Computed values

With hybrid DFT (HSE06), we obtain for interstitial H in theta-Al2O3 (C2/m) (in its lowest form at each charge) (remark: not checked against measurements) a (+1/-1) charge transition level above the VBM at -1.5% hydrostatic volume change of 4.381 eV, a (+1/-1) charge transition level above the VBM at +1.5% hydrostatic volume change of 4.323 eV, an ε(+1/-1) − E_VBM at -2% biaxial (001) strain of 4.344 eV, an ε(+1/-1) − E_VBM at +2% biaxial (001) strain of 4.358 eV, a Fermi level above EV at which the stable charge state changes between +1 and -1, at -1% strain under uniaxial stress along [100] of 4.360 eV and a Fermi level above EV at which the stable charge state changes between +1 and -1, at +1% strain under uniaxial stress along [100] of 4.344 eV.
With DD-PBE0 + transition-state theory with r²SCAN prefactors, we obtain for H_i in a-InGaZnO₄ (quench rate 270 K/ps) (structure 1, 168 atoms per cell) (remark: a learned potential made the glass; the activation energy is too high, to judge by measurements) an activation energy for defect diffusion (charge +1, 100–400 °C) of 1.37 eV and a log₁₀(D₀ / cm² s⁻¹) for charge state +1, 100–400 °C of -0.8.
With r²SCAN+rVV10 on rescaled r²SCAN geometries, we obtain for interstitial Br in NiAl (Pm-3m) (most stable site, Br next to 4 Ni and 4 Al, Br taken from Br2 gas) (remark: not checked against measurements; the small cell strains the interstitial, raising its energy) an E_sol (no ZPE) of 7.70 eV and a solution energy E_sol with r²SCAN ZPE of 7.74 eV.
With DFT (r2SCAN), we obtain for an O atom (bonded to 2 In and 2 Zn; 2.68 Å from the defect) at an O vacancy holding two H (charge +2; as one H on metal and a hydroxyl; the missing O was bonded to 3 In; nearest metals In at 2.0 Å, In at 2.3 Å, In at 2.6 Å, In at 2.9 Å and In at 3.3 Å) in amorphous phase of In-Ga-Zn-O with 5:1:6 cation stoichiometry (remark: not checked against measurements; a learned potential made the glass; without the cell's charged background, about 0.2 eV higher per unit of positive charge; with the core hole its sign may differ) an initial-state O 1s core-level binding energy shift relative to the O average in the defect-free film of 0.02 eV and an initial-state ΔBE(O 1s) vs. the same atom without the defect of 0.24 eV.
Calculations on the gas-phase reaction Hdmap → CH3CHCHN(CH3)CH3 + H2O (Hdmap: 1-dimethylamino-2-propanol) with ωB97M(2)//PBE0-D3(BJ) (remark: the same calculation in ωB97M-V missed its lab check on main-group barriers) yield a ΔH‡ at 298 K for one step of 281.3 kJ/mol.
With transition-state theory on RPBE//r²SCAN+rVV10, we obtain for the reaction O-Hf(NMe2)3* + H2O → O-Hf(NMe2)2(OH)* + HNMe2 (co-reactant's ligand exchange; following O-H* + Hf(NMe2)4 → O-Hf(NMe2)3* + HNMe2; the grafted Hf is bonded to two O of the surface) on hydroxylated monoclinic HfO₂(1̄11) with 2.3 terminal and 2.3 bridging OH/nm² (in-plane supercell area 1.31 nm²) (remark: r2SCAN+rVV10 missed its lab check on barriers; the barrier may be largely the molecule's release from another site) a base-10 logarithm of the per-site rate (s⁻¹, per free site) of barrier crossing from the gas at 1 Torr and 300 °C of -3.7, a base-10 logarithm of the per-site rate (s⁻¹, per free site) of barrier crossing from the gas at 1 Torr and 400 °C of -2.8, a common logarithm of the rate constant in s⁻¹ for the adsorbed reactant to cross the barrier at 100 °C of -2.7, a common logarithm of the rate constant in s⁻¹ for the adsorbed reactant to cross the barrier at 200 °C of 0.6, a common logarithm of the rate constant in s⁻¹ for the adsorbed reactant to cross the barrier at 300 °C of 2.8 and a common logarithm of the rate constant in s⁻¹ for the adsorbed reactant to cross the barrier at 400 °C of 4.4.
Calculations on the reaction [C5H13O2Si]* + Mo(PhEt)2 → [C5H13O2Si]Mo(PhEt)* + PhEt (Mo(PhEt)2 = bis(ethylbenzene)molybdenum) at a full inhibitor layer of trimethoxy(propyl)silane (bound by Si(nPr)(OMe)3 + H* → SiC5H13O2* + CH4O; 2.8 per nm²) on amorphous SiO₂ surface with an OH density of 4.1 nm⁻² (in-plane cell area 1.45 nm²) with rev-vdW-DF2//r²SCAN+rVV10 (remark: not checked against measurements; from a constrained structure, not a true saddle; one patch of a glass that a learned potential made; the slab has a lower form) yield a saddle-point energy relative to the isolated reactants of 2.26 eV and an Ea from the adsorbed state of 2.88 eV.
Calculations on atomic Cl adsorbed on Al-terminated θ-CuAl2(001) precovered with 4.1 CH3 per nm² (slab cell with a surface area of 1.46 nm²) with rev-vdW-DF2 (remark: the surface itself rearranges) yield a shortest Cl–Al bond length between adsorbate and surface of 2.37 Å.
Calculations on an isolated system of one neutral oxygen atom and one neutral chromium atom (pair energy minus the sum of the isolated-atom energies, lowest state found) with scalar-relativistic r²SCAN (remark: not checked against measurements) yield a V(r = 0.4 Å) of 816.4 eV, a V(r = 0.45 Å) of 591.4 eV, a V(r = 0.5 Å) of 426.2 eV, a V(r = 0.6 Å) of 220.1 eV, a V(r = 0.7 Å) of 116.3 eV and a V(r = 0.8 Å) of 63.40 eV.
Calculations on a Nᵢ center in 4H-silicon carbide (4H polytype, charge 0, spin 1/2, about Cs symmetry, nucleus: C with 4 Si at 1.85 to 1.90 Å, 2.78 Å from the atom with the most spin, mean of 4 alike) with r²SCAN on HSE06 geometries yield a Voronoi spin population of the atom of 0.025 electrons.
Calculations on the reaction cyclo[CCH(O)CH2CH2CCHCHCH]* → cyclo[C(O)CCHCHCHCCH2CH2]* + H* on Rh(211) with RPBE//rev-vdW-DF2 (remark: not checked against measurements) yield a reaction energy with each species adsorbed separately of -0.26 eV.
Calculations on Ga on Sn's site in rutile SnO2 (P42/mnm) (charge 0, spin 1/2, about C2v symmetry, nucleus: Sn with 6 O at 2.05 to 2.09 Å, 3.72 Å from the atom with the most spin, mean of 2 alike) with r²SCAN on HSE06 geometries (remark: the isotropic part lacks core polarization) yield an a_iso(¹¹⁹Sn) of 35.0 MHz and a ¹¹⁹Sn dipolar hyperfine coupling T (A∥ = a_iso + 2T) of -0.38 MHz.
Calculations on the recoil ejection of SiF from the surface of β-Si3N4(0001) with 6.0 F and 6.0 NH per nm² (SiF with 3 Si-N bonds to the surface given 21.86 eV of translational energy straight out along the normal, its Si starting 1.28 Å under the highest atom, single run in a 1.50 nm² cell at 0 K) with r²SCAN molecular dynamics yield a vertical displacement of SiF at 5.73 fs of 0.53 Å, a vertical displacement of SiF at 11.63 fs of 1.03 Å, a vertical displacement of SiF at 19.05 fs of 1.56 Å, a vertical displacement of SiF at 27.44 fs of 2.05 Å, a vertical displacement of SiF at 37.19 fs of 2.51 Å and a vertical displacement of SiF at 52.19 fs of 3.04 Å.
With r²SCAN on HSE06 geometries, we obtain for B on Si's site next to interstitial Cr in diamond cubic Si (Fd-3m) (charge 0, spin 5/2, about C3v symmetry, nucleus: Si with 4 Si at 2.34 to 2.36 Å, 4.81 Å from the atom with the most spin, mean of 3 alike) a Voronoi spin population of the atom of 0.017 electrons.
Calculations on [Sb(H₃SiO₄)(OH)₂(H₂O)] in aqueous solution (seesaw, singlet, ligand bound by 1 O, protonated at O ×3; ligand, in any protonation state: silicate) with ωB97M-V/SMD//B3LYP-D4 with no outer waters yield a Wiberg bond order of the Sb–O bond to the ligand of 0.61, a Sb–hydroxido Wiberg BO of 0.67 and a Wiberg bond index (WBI) of the Sb–water bond of 0.15.
With harmonic transition-state theory on RPBE//rev-vdW-DF2, we obtain for SiClI₂_ad → SiI₂_ad + Cl_ad on δ-Ni₂Si (100) (Ni-terminated, axes b < a < c) (remark: a bond is so stretched that an adsorbate may be little more than its pieces; the barrier may be far too high, as the path may not begin at the reactant's lowest pose) a log10 of the rate constant of the forward reaction in s⁻¹ at 200 °C of 7.3, a log10 of the rate constant of the forward reaction in s⁻¹ at 300 °C of 8.2, a log10 of the rate constant of the forward reaction in s⁻¹ at 400 °C of 8.9 and a log10 kb (s⁻¹ per site, unit coverages) at 300 °C of 8.2.
Calculations on the gas-phase DEA reaction SbCl₂(SH) + e⁻ → SbCl(SH) + Cl⁻ with PBE0-D3(BJ)//ωB97X-D3(BJ) (remark: not checked against measurements) yield a reaction threshold energy from thermochemistry at 0 K of -0.18 eV.
With DFT (r2SCAN), we obtain for a Si dangling bond (backed by two O and one Si) near the interface of SiO2 on Si(001) (model 2) (0.9 Å into the amorphous SiO2 from interface 1, total charge 0, reaction: Si• + HCl → Si-Cl + H) (remark: one path at one site in one model; a route with other bond changes is lower; not checked against measurements) an ETS relative to neutral DB + HCl(g) of 0.48 eV.
With ωB97M-V//ωB97X-D3(BJ), we obtain for the breakup of the free negative ion GeFCl₂⁻ into GeCl₂⁻ and F fragments (remark: not checked against measurements) a reaction energy for dissociation at 0 K of 5.56 eV.
Calculations on Mo-site Pt in free-standing 2H-MoSe₂ single layer with hybrid DFT (HSE06) (remark: such sites, shapes and spins missed their lab check) yield a d(Pt–Se) to the nearest neighbour at q = -1 of 2.43 Å, a Bader net charge on platinum in charge state -1 of -0.07 e, a d(Pt–Se) to the nearest neighbour at q = -2 of 2.42 Å and a Bader net charge on platinum in charge state -2 of -0.07 e.
With optB88-vdW//rev-vdW-DF2, we obtain for the WO(CH₃)F₃ + H → WOF₃ + CH₄ reaction with all species adsorbed on W(110) (remark: the same calculation in rev-vdW-DF2 missed its lab check) an Ea relative to separately adsorbed reactants of 1.18 eV.
With CCSD(T)//ωB97X-D3(BJ), we obtain for the gas-phase dissociative ionization e⁻ + GaH2(NHMe) → GaH2⁺ + NHMe + 2 e⁻ (remark: not checked against measurements) a reaction threshold energy from thermochemistry at 0 K of 10.78 eV.
Calculations on the reaction Ru(C2H5)(CO)2* → Ru(C2H5)(CO)* + CO* on Ru(0001) with r²SCAN+rVV10//rev-vdW-DF2 (remark: the same calculation in rev-vdW-DF2 missed its lab check) yield a reaction barrier measured from the adsorbed reactant of 0.13 eV.
Calculations on a rutile (110) TiO₂/HfO₂ SL (3 and 1 cation planes in turn, stress-free, space group Pm, the ideal rutile cell's axes a ≤ b, single domain at 0 K and fixed strain) with DFT (LDA) (remark: the same calculation in r2SCAN+rVV10 missed its lab check; the rutile cell can't hold a distortion that may lower it; the cell is polar, so this may be a frozen ferroelectric's response; its symmetry isn't settled; undoped rutile TiO2 comes out much too soft) yield a lowest principal static dielectric constant of 33.0, an intermediate principal static relative permittivity of 98.6 and a largest principal static dielectric constant of 308.